{"formula": "GeH(OH)₂-GeH₃/H2O etch reaction (germanium cluster model, Ge-Ge bond breaking, NH₃-assisted, aqueous)", "case": "explicit solvation by 3 further H2O, 1 mol dm⁻³ etchant, by an associative mechanism", "xc": "ωB97M-V/SMD//B3LYP-D4", "remark": "this method missed its lab check", "product complex (PC) electronic energy relative to infinitely separated reactants [kJ/mol]": -40.6}